Computed values

PBEsol ΔSCF on r2SCAN geometries predicts that Al on Si's site next to O on N's site in beta-Si3N4 (P63/m) (charge 0, on the N site with 3 Si at 1.73 Å, atom: O with 2 Si at 1.74 Å and 1 Al at 1.89 Å, part of the defect) (remark: such values missed their lab check) has an O 1s XPS chemical shift vs. O on the N site (q = +1) of -0.92 eV.

DFT (LDA) predicts that rutile TiO2 codoped with 2 Sc_Ti and 1 W_Ti per 8 f.u. (lowest-energy ordering found, stress-free Imm2 structure, ideal rutile setting with a ≤ b) (remark: the same calculation in r2SCAN+rVV10 missed its lab check; the cell is polar, so this may be a frozen ferroelectric's response; undoped rutile TiO2 comes out much too soft) has a frequency of the soft mode polarized along a of 129 1/cm, a b-axis soft-mode frequency of 129 1/cm, a soft-mode wavenumber along c of 106 1/cm, a soft-mode fraction of the ionic dielectric constant along a of 0.14, a ratio of the soft-mode dielectric strength to the ionic permittivity along b of 0.14 and a fraction of the c-axis ionic permittivity due to the soft mode of 0.18.

r2SCAN+rVV10 on rev-vdW-DF2 geometries gives an ordered monolayer of the alcohol C8H18O (R-OH → RO* + H*, R = octyl, H* on a surface anion) on unfunctionalized Cu2O(111) (3-molecule cell, 4.84 molecules/nm²) (remark: this kind of calculation missed its lab check; such changes were mostly too negative; a non-stoichiometric surface may be more stable; not every molecule is bonded to the surface; protons moved, so the layer isn't quite the equation's product; includes a rearrangement of the surface) a work function shift ΔΦ on coating (vacuum-level step, excluding band bending) of -1.80 eV.

DFT (r2SCAN) gives a defect pair of O at the Se position and a missing Se atom in 2H-WSe2 (2H polytype, at the measured lattice, charge 0, atom: Se with 3 W at 2.52 to 2.56 Å and 1 O at 3.21 Å, 3.2 Å from the defect) a net Bader charge on Se in the ground state of -0.53 e and a Se Bader charge variation ΔQ with respect to the perfect lattice of 0.02 e.

HSE06//r2SCAN+rVV10 predicts that the removal of one surface atom as HfF4(g) on HF-treated amorphous HfO2 with 5.0 HF/nm² adsorbed on a surface that started with 6.7 OH/nm² (1.20 nm² supercell) (remark: not checked against measurements; a rebuilt layer, which a real surface needn't reach; an upper bound; one patch of a glass that a learned potential made) has a ΔE_removal at the most favorable site found, with any ligands drawn from the surface of 2.94 eV.

a collision-limit estimate on CCSD(T)//PBE0-D3(BJ) predicts that the gas-phase reaction GaBr3(thf) → GaBr3 + THF (thf: tetrahydrofuran) (remark: not checked against measurements) has an upper limit of log10 k∞ (k∞ in s⁻¹) at 200 °C of 5.8, an upper limit of log10 k∞ (k∞ in s⁻¹) at 300 °C of 8.0 and an upper limit of log10 k∞ (k∞ in s⁻¹) at 400 °C of 9.6.

RPBE gives the Co–vacancy pair in hcp Ru (P63/mmc) (most stable configuration on the diffusion path) (remark: a rival form or path lies close; the same calculation in PBEsol missed its lab check) a defect relaxation volume of -6.6 Å³.

PBEsol ΔSCF on r2SCAN+rVV10 geometries gives a C atom (in C8H10O2Ru; bonded to O and Ru, and to 3 W of the surface; C-O 1.38 Å, C-Ru 2.10 Å, C-surface W 2.05 to 2.33 Å) of reacted tricarbonyl(2,3-dimethylbutadiene)ruthenium (split into C8H10O2Ru (on W) and CO (on W)) on bare W(110) (coverage 0.88 per nm²) (remark: its lab check passed, but had no case like this; other products may be lower) a C 1s BE (vs. EF, one-point calibration to experiment) of 284.67 eV.

PBEsol + transition-state theory with r2SCAN vibrations predicts that the Al vacancy on Al/Ta-terminated D022 Al3Ta(112) (ideal cut) (remark: the same calculation in r2SCAN missed its lab check on pure metals' adatoms; its lowest form is Ta vacancy plus Ta on Al's site) has a log₁₀(D∥ / cm² s⁻¹) of the defect at 300 °C, parallel to [11-1] of -19.4, a log10(δD_s / cm³ s⁻¹) at 100 °C along [11-1], stoichiometric crystal of -52.1, a log10(δD_s / cm³ s⁻¹) at 300 °C along [11-1], stoichiometric crystal of -37.0 and a log10(δD_s / cm³ s⁻¹) at 400 °C along [11-1], stoichiometric crystal of -32.8.

ωB97M-V without VV10//ωB97X-D3(BJ) predicts that gaseous Mo(allyl)(CO) (name: (allyl)(carbonyl)molybdenum) (remark: not checked against measurements; a ground state's spin is unsure) has an electronic contribution to the mean static polarizability of 13.9 Å³.

harmonic transition-state theory on rev-vdW-DF2 predicts that the reaction Ni(tmeda)Cl2* + SiCl3* → Ni(tmeda)Cl* + SiCl4* on Si-terminated NiSi2(111) (tmeda: tetramethylethylenediamine) (remark: this method missed its lab check on barriers; close to its periodic image, so may depend on the cell's size; the path may rise further; only an estimate, as no saddle converged) has a lg(kf/s⁻¹) at 200 °C, site-normalised, unit coverages of 6.7, a lg(kf/s⁻¹) at 300 °C, site-normalised, unit coverages of 7.6, a lg(kf/s⁻¹) at 400 °C, site-normalised, unit coverages of 8.3 and a base-10 logarithm of the per-site reverse rate constant in s⁻¹ at 300 °C and unit coverages of 1.7.

LAK on r2SCAN geometries predicts that a Zn atom (neighbours O at 1.89, 1.91 and 2.06 Å; H at 1.66 Å; nearest metal In at 2.88 Å; 1.66 Å from the defect) at an O vacancy holding one H (charge -1; as H on metal; the missing O was bonded to 3 In and 1 Zn; nearest metals Ga at 1.6 Å, In at 1.7 Å, In at 2.4 Å, Zn at 3.0 Å and In at 3.6 Å) in amorphous mixed oxide of indium, gallium and zinc in the atomic proportions 2:1:1 (remark: such values missed their lab check; a learned potential made the glass; metals trap two of the electrons, and in HSE06 such forms are almost never as stable as charge +1) has a ⁶⁷Zn NQCC (C_Q) of -24.7 MHz and an electric field gradient asymmetry parameter of 0.73.